Calculated properties

formula  space group  system  theory  remark  result
Si(001)-(2×1) surface terminated with hydrogen except at the reaction site  -  band of the antisymmetric stretch of H bonded to two Si (one mode per cell) at the reacting site after the step Cl* + H* → HCl(g) (with both atoms from the first of two neighbouring top atoms that aren't dimerised (SiH-Cl and SiH-H); each site atom also has an outer H), 2.4 nm² cell  PBEsol  the product may have lower forms  band position (harmonic approximation) 1538 cm^-1
gas-phase dissociative electron attachment e⁻ + InMe2(iBu) → InMe(iBu) + CH3⁻  -  -  r2SCAN-D4//ωB97X-D3(BJ)  not checked against measurements  thermodynamic threshold energy at 0 K 2.56 eV
a-HfO2 with an OH site density of 6.7 sites/nm²  -  reaction C4H4N* + H2O → pyrrole + OH* at a full inhibitor layer of pyrrole (bound by pyrrole + OH* → C4H4N* + H2O; 3.3 per nm²), 1.19 nm² cell  HSE06-D3(BJ)//r2SCAN+rVV10  r2SCAN+rVV10 missed its lab check on layers' densities and losses; a higher saddle may lie on the way; one patch of a glass that a learned potential made  activation barrier from the adsorbed state 0.60 eV; ETS relative to the separated reactants -0.39 eV
W (110), bare  -  tricarbonyl(cycloheptatriene)molybdenum adsorbed on a full inhibitor layer of bis(dimethylamino)dimethylsilane (bound by SiMe2(NMe2)2 → SiC4H12N* + C2H6N*; 1.3 per nm²), less one molecule per cell,, 1.48 nm² cell  r2SCAN+rVV10  the adsorbed molecule has taken so much charge that it has all but reacted  shortest molybdenum–tungsten distance, from the molecule to the surface 2.60 Å; shortest carbon–tungsten distance, from the molecule to the surface 2.07 Å; z-position of the precursor Mo relative to the top heavy atom of the undisturbed layer -1.4 Å; Q_Bader(adsorbate) -3.29 e
Ge(100)-(2×1) with 0.5 ML OH and 0.5 ML H (one of each on every dimer, OH all on one side of the row)  -  band of the symmetric C-H stretch of CH3 bonded to Si (3 modes per cell) at the reacting site after the step O-H* + SiMe3(NMe2) → O-SiMe3* + HNMe2, 1.3 nm² cell  rev-vdW-DF2  the product may have lower forms  average bond length for the stretching mode 1.103 Å
OH-terminated α-Al2O3(0001) with 15.3 bridging OH nm⁻²  -  band of the bend of CH bonded to two C and Hf (the 7th highest in wavenumber of 8 such; one mode per cell) at the reacting site after the step O-H* + Hf(MeCp)2Me(OMe) → O-Hf(MeCp)2(OMe)* + CH4, 1.4 nm² cell  r2SCAN+rVV10  such values missed their lab check in r2SCAN+rVV10; the product may have lower forms  band position (harmonic approximation) 831 cm^-1; ν̃_harm with H replaced by ²H 644 cm^-1
reaction Ta(N(CH3)2)3* → Ta(N(CH3)2)2* + N(CH3)2* on N-terminated ε-TaN(10-11)  -  -  r2SCAN+rVV10//rev-vdW-DF2  the same calculation in rev-vdW-DF2 missed its lab check  activation energy (Ea) relative to the adsorbed reactant state 0.64 eV
[Ru(H2O)6]³⁺ + C2H3N3 ⇌ [Ru(C2H3N3)(H2O)5]³⁺ + H2O in water  -  ligand, in any protonation state: 1,2,3-triazole  PBE0-D3(BJ)/SMD//B3LYP-D4 with no outer waters  the same calculation in ωB97M-V/SMD missed its lab check; the method's mean absolute error on like measurements is 8.8 log units  log K for binding at 25 °C 10.0
bond scission in Si3H8* giving SiH3SiHSiH3* + H* on Si-terminated tetragonal MoSi2(112) after adsorption of an additional 16.9 Si atoms nm⁻²  -  1.24 nm² cell  harmonic transition-state theory on optB88-vdW//rev-vdW-DF2  the same calculation in rev-vdW-DF2 missed its lab check on clean surfaces' barriers; the surface itself rearranges; the layer rearranges into a lower form than its reference; the layer has a lower arrangement that the search missed; counts from the reactant's rearranged layer  log10 of the rate constant of the forward reaction in s⁻¹ at 200 °C 7.7; log10 of the rate constant of the forward reaction in s⁻¹ at 300 °C 8.4; log10 of the rate constant of the forward reaction in s⁻¹ at 400 °C 8.9; log10 of the reverse rate constant in s⁻¹ at 300 °C, per site at unit coverages -2.8
aqueous reaction of water with the GeO2 model cluster GeCl2(OH)-OGeH3 that breaks the Ge–O bond  -  3 further explicit waters, in pure water, associative path  ωB97M-V/SMD//B3LYP-D4  this method missed its lab check  electronic energy of the reactant complex relative to the isolated reactants -34.2 kJ mol⁻¹; ΔE‡_el (separated reactants → TS1, Ge-O bond formation) -28.5 kJ mol⁻¹; ΔE_elec of the first intermediate (adduct) vs. separated reactants -37.8 kJ mol⁻¹; second-step (H transfer) transition-state electronic energy relative to the reactants at infinite separation -25.7 kJ mol⁻¹; electronic energy change on forming the second intermediate (an adduct) from the isolated reactants -35.3 kJ mol⁻¹; electronic energy of TS3 (H transfer) relative to the separated reactants -28.3 kJ mol⁻¹
C2/m β-Ga2O3 with 2.78% Se-for-O substitution (1.6×10²¹ dopants per cm³)  -  periodic array of neutral dopants, site beside 3 Ga (1 of them tetrahedral), at the undoped r2SCAN lattice, no spin-orbit coupling  TASK on r2SCAN geometries  the same calculation in HSE06 missed its lab check; other states lie between the host-like edges  theoretical doping-induced band gap change between the host-like band edges 0.252 eV
gas-phase dissociative electron attachment e⁻ + Sn(OH)(acac) → Sn(OH)⁻ + acac  -  acac: acetylacetonato  B2GP-PLYP-D3(BJ)//ωB97X-D3(BJ)  not checked against measurements  thermodynamic threshold energy at 0 K 3.27 eV
CH3CH2CH2CH* → CH3CH2CH2C* + H* on Al/Ni-terminated NiAl(110)  -  -  RPBE//rev-vdW-DF2  not checked against measurements  ΔEr (each adsorbed species calculated separately) -0.37 eV
reaction Ti(N(CH3)2)3(Cp)* → Ti(cyclo[CCHCHCHCH])(N(CH3)2)3* + H* on Si-terminated C49-TiSi2(021) (axes a < c < b)  -  -  RPBE//rev-vdW-DF2  -  saddle-point energy with respect to the gaseous reactant 1.95 eV
SiI2 adsorbed on the Co/Si-terminated CoSi2(110) surface  -  -  rev-vdW-DF2  this method missed its lab check on binding energies; an adsorbate has partly split  harmonic free energy of adsorption at 10 Pa and 200 °C -1.33 eV; harmonic free energy of adsorption at 10 Pa and 300 °C -1.06 eV; harmonic free energy of adsorption at 10 Pa and 400 °C -0.80 eV
Al7BN8  Cm  Na substitutional on B, an ordered alloy  DD-RSH-CAM  -  emission bandwidth at room temperature for electron capture by a center of charge -1 0.65 eV
zincblende GaN with 41.7% Sc cation substitution  -  stress-free, one quasi-random Ga28Sc20N48 cell  PBEsol  not checked against measurements  energy difference from the wurtzite phase, E − E_wurtzite 49.9 meV per formula unit
the gas-phase dissociative ionization e⁻ + SnF(NH2)3 → Sn(NH2)3⁺ + F + 2 e⁻  -  -  B2GP-PLYP-D3(BJ)//ωB97X-D3(BJ)  not checked against measurements; a structure keeps a stray imaginary mode  thermodynamic threshold energy at 0 K 11.55 eV
reaction in which NH3 cleaves the Ti–N bond of Ti(OH)3-NHTi(OH)3, a model fragment of an oxidised titanium nitride surface, in an aqueous medium  -  3 further explicit waters, etchant at 1 mol/L, a path on which the metal first binds the new group  PBE0-D3(BJ)/SMD//B3LYP-D4  this method missed its lab check; the change with temperature is unreliable; the metal has fewer neighbors than in many solids, so may react far more easily than its film; the metal may hold too few waters; ωB97M-V's barriers on metals are below measured ones; forms with a further bridge, which can be much lower, were left out  log10 of the pseudo-first-order Eyring rate constant per bond in s⁻¹ at 80 °C and 1 mol/L etchant 6.6
onefold-coordinated O atom bonded to a single Si near the interface of amorphous SiO2 on monolayer MoS2  -  1.5 Å into the amorphous SiO2 from interface 1, Fermi level at the VBM of monolayer MoS2, against H2 molecules  HISS  one site in one model; not checked against measurements  formation energy in charge state -1, referenced to the H-passivated site 3.45 eV
CpH adsorbed on Rh(111) precovered with 7.9 CO per nm²  -  1.01 nm² cell  rev-vdW-DF2  -  sum of net atomic Bader charges over the adsorbate 0.17 e; work function change upon adsorption, ΔΦ -0.80 eV; ω_max of the adsorbate (harmonic) 3122 cm^-1
Al3Nb  I4/mmm  0.2 at.% excess Al, D022 structure  r2SCAN + dilute-defect thermodynamics  this method missed its lab check on diffusion in compounds  total effective activation energy (vacancy formation plus migration) for diffusion perpendicular to the c axis by Al vacancies at 300 °C 3.75 eV; Q_eff ⊥ c (300 °C, Al antisite-vacancy pair, formation + migration) 5.14 eV; basal-plane apparent activation energy for diffusion by the Al interstitial mechanism at 300 °C, formation plus migration 4.34 eV
the aqueous cleavage of the Al-O bond of Al(OH)F(H2O)-OAl(OH)2(H2O) (a cluster model of Al2O3) by HCl  -  3 further explicit waters, etchant at 1 mol/L, its parts already together, a path on which the metal first binds the new group  PBE0-D3(BJ)/SMD//B3LYP-D4  this method missed its lab check; includes the metal's uptake of water; the metal may hold too few waters; forms with a further bridge, which can be much lower, were left out  complexation free energy at 25 °C (reactant complex minus separated reactants) -58.3 kJ mol⁻¹; G(TS1) − G(separated reactants) for Al–Cl formation at 25 °C -17.9 kJ mol⁻¹; ΔG(separated reactants → intermediate) at 25 °C, with the bond still intact and a new ligand other than water on the metal -46.9 kJ mol⁻¹; free energy of the second transition state (Al–O bond breaking) relative to the isolated reactants at 25 °C 11.6 kJ mol⁻¹; relative Gibbs energy of the post-reaction complex (25 °C, separated reactants as zero) -27.6 kJ mol⁻¹
the gas-phase dissociation CHF3⁻ (in loosely held pieces) → CHF2 + F⁻  -  -  ωB97M-V//ωB97X-D3(BJ)  not checked against measurements; the ion is at best metastable  dissociation energy D_0 1.16 eV
gaseous WCl2Br2  -  name: dibromodichlorotungsten  binary-encounter-Bethe (BEB) theory on Hartree-Fock orbitals with an ωB97M-V threshold  not checked against measurements; Hartree-Fock's electronic state may differ from DFT's  maximum total ionisation cross section by electron impact 17.7 Å²; electron energy at the ionization cross section maximum 68 eV
Mo (110), bare  -  reaction Mo(MeCp)(CO)2(NO) → Mo(MeCp)(CO)2(NO)* (between the inhibitors; Mo(MeCp)(CO)2(NO) = dicarbonyl(methylcyclopentadienyl)(nitrosyl)molybdenum) at a full inhibitor layer of butanethiol (bound by BuSH → C4H9S* + ½ H2; 5.9 per nm²), less one molecule per cell,, 1.54 nm² cell, gas at 10 Pa  transition-state theory on optB88-vdW//r2SCAN+rVV10  not checked against measurements; from a constrained structure, not a true saddle; other bonds change too; the inhibitors move aside, over an unknown barrier; the top may be a constrained point on the way into the layer; with estimated vibrations  common logarithm of the net per-site reaction rate in s⁻¹ at 150 °C, competition from other reactions ignored -9.9; common logarithm of the net per-site reaction rate in s⁻¹ at 250 °C, competition from other reactions ignored -8.4; common logarithm of the net per-site reaction rate in s⁻¹ at 350 °C, competition from other reactions ignored -7.3
β-Si3N4(0001) covered with NH2 (6.0 nm⁻²) and NH (6.0 nm⁻²)  -  band of the bend of NH bonded to two Si (one mode per cell) at the reacting site after the step N-H* + Hf(OMe)4 → N-Hf(OMe)3* + MeOH, 1.5 nm² cell  r2SCAN+rVV10  not checked against measurements; the product may have lower forms  IR intensity per cell with the field normal to the surface 12 km/mol
Mo2C  Pbcn  r2SCAN structure, axes a < c < b  r2SCAN  -  average Fermi velocity 4.67 ×10⁵ m/s
H diffusion toward the bulk at the Si-terminated TaSi2(10-12) surface  -  1.0 H atoms/nm², from its most stable site on the surface to that up to 2.15 Å deep  rev-vdW-DF2  not checked against measurements  overall activation barrier Ea (not ZPE-corrected) 1.03 eV; zero-point vibrational energy (ZPVE) correction to the barrier height -0.05 eV; attempt frequency ν0 (T = 300 °C) 1e+13 s⁻¹
gas-phase silylation Ru(acac)2(CO)2 + Si2H6 → Ru(SiH3)(acac)(CO)2 + SiH3OC(CH3)(CHC(CH3)(O))  -  acac: acetylacetonate  PBE0-D3(BJ)//ωB97X-D3(BJ)  not checked against measurements  ΔHr(T = 298 K) -32.1 kJ mol⁻¹
gaseous CI  -  -  PBE0-D3(BJ)  -  distance from the central C to the ligand I atom 2.020 Å; IAO atomic charge at the C centre -0.33 e; net atomic charge of the central carbon atom by Bader partitioning -0.20 e
one Sb atom on a freestanding ML h-BN membrane with a single B-site vacancy (V_B)  -  -  HSE06+rVV10 on r2SCAN+rVV10 geometries  the same calculation in r2SCAN+rVV10 missed its lab check  binding energy at the most stable site, relative to the free atom (positive = bound) 8.63 eV; ΔE at the most stable site, relative to an adatom on the defect-free sheet -8.46 eV